Computed values

Compound  Symmetry  System  Functional  Remark  Result
Ti5Mo4  P-3m1  +1.2% biaxial strain in the (10-10) plane  PET-OMat-S (machine-learned potential)  -  strain energy per atom 1.268 meV per atom; mean biaxial stress (tension positive) 0.899 GPa
IrGa2O6  Pnnm  +2% [100] uniaxial strain, lateral dimensions fixed  MACE-MPA-0 (machine-learned potential)  -  strain energy per atom 1.017 meV per atom; uniaxial stress σ (positive in tension) 1.455 GPa
PdN2F14  I4/m  under biaxial strain of +1.5% in the (001) plane  r2SCAN+D3(BJ)  -  strain energy per atom -0.009 meV per atom; mean biaxial stress (tension positive) 0.319 GPa
Hf2Ti2PdCu  Cmmm  -3.6% (001) biaxial strain, out-of-plane dimension fixed  CHGNet 0.3.0 (machine-learned potential)  doubtful: it relaxed to a cell whose proportions differ from the given one's by over 8%  strain energy per atom 36.79 meV per atom; mean biaxial stress (tension positive) -10.31 GPa
Sr3Sb2O8  R-3m  under biaxial strain of +1% in the (0001) plane  r2SCAN meta-GGA  -  strain energy per atom 0.942 meV per atom; mean biaxial stress (tension positive) 1.169 GPa
SnGe6Se3Te4  R3m  under biaxial strain of +1.5% in the (0001) plane  rev-vdW-DF2  -  strain energy per atom 3.002 meV per atom; mean biaxial stress (tension positive) 1.256 GPa
In4SiS4  Cc  +1% uniaxial strain along [010]  SevenNet-l3i5 (machine-learned potential)  -  strain energy per atom 0.093 meV per atom; uniaxial stress σ (positive in tension) 0.104 GPa
Ni12AlSi3  P4/mmm  +4.5% uniaxial strain along [001], other dimensions held  PET-OMat-S (machine-learned potential)  -  strain energy per atom 19.49 meV per atom; uniaxial stress σ (positive in tension) 12.23 GPa
Ca3Ti2O7  Cmc21  +0.75% biaxial strain in the (001) plane  PET-OMAD-S (machine-learned potential)  -  strain energy per atom 1.077 meV per atom; mean biaxial stress (tension positive) 1.913 GPa
Ta7Mo  P4/mmm  under biaxial strain of +1% in the (001) plane  SevenNet-0 (machine-learned potential)  -  strain energy per atom 1.477 meV per atom; mean biaxial stress (tension positive) 1.295 GPa
ordered In0.6Al0.4P0.4Sb0.6  R3m  -1.2% [1-100] uniaxial strain  SOGGA  -  strain energy per atom 0.717 meV per atom; uniaxial stress σ (positive in tension) -0.762 GPa
Co5Al  P-62m  +2% (0001) biaxial strain, out-of-plane dimension fixed  DFT (PBEsol)  -  strain energy per atom 12.31 meV per atom; mean biaxial stress (tension positive) 9.073 GPa
FePt4Zn  P4/mmm  under biaxial strain of -4.5% in the (001) plane  DFT (PBEsol)  -  strain energy per atom 68.56 meV per atom; mean biaxial stress (tension positive) -18.83 GPa
BaBF5  Pmn21  +1.5% biaxial strain in the (001) plane, other dimensions held  r2SCAN meta-GGA  -  strain energy per atom 1.093 meV per atom; mean biaxial stress (tension positive) 1.652 GPa
Ga4Al2As3Bi3  P3m1  [11-20], [0001] shear strain component = +3.6%  DFT (PBEsol)  -  strain energy per atom 2.670 meV per atom; shear stress 0.873 GPa
brookite TiO2  -  [010], [001] shear strain component = +2.25%  CHGNet 0.3.0 (machine-learned potential)  -  strain energy per atom 0.832 meV per atom; shear stress 1.161 GPa
antiperovskite Co4N  -  -1% [001] uniaxial strain  SevenNet-l3i5 (machine-learned potential)  -  strain energy per atom 0.427 meV per atom; uniaxial stress σ (positive in tension) -1.327 GPa
rock-salt InP  Fm-3m  +1.6% uniaxial strain along [110]  GFN1-xTB (tight binding)  -  strain energy per atom 1.210 meV per atom; uniaxial stress σ (positive in tension) 1.228 GPa
HfSnPt2Se8  P2/m  -1.5% biaxial strain in the (001) plane  r2SCAN+rVV10  -  strain energy per atom 4.908 meV per atom; mean biaxial stress (tension positive) -2.186 GPa
Ni5Ag3In4  P3m1  +1.5% [11-20] uniaxial strain  r2SCAN meta-GGA  doubtful  strain energy per atom 0.160 meV per atom
Sr3N2  C2/m  +1.5% [100] uniaxial strain  PET-OMat-S (machine-learned potential)  doubtful: it relaxed to a cell whose proportions differ from the given one's by over 8%  strain energy per atom -0.443 meV per atom; uniaxial stress σ (positive in tension) -0.091 GPa
YWO4  Cmmm  -1.5% biaxial strain in the (010) plane  DFT (PBEsol)  doubtful  strain energy per atom 9.995 meV per atom
C14 TaCo2  P63/mmc  +1.5% uniaxial strain along [11-20]  EAM (force field)  -  strain energy per atom 1.678 meV per atom; uniaxial stress σ (positive in tension) 2.722 GPa
Ba6SnO8  Fm-3m  under biaxial strain of -1.5% in the (001) plane  rigid-ion Morse (force field)  -  strain energy per atom 4.111 meV per atom; mean biaxial stress (tension positive) -2.181 GPa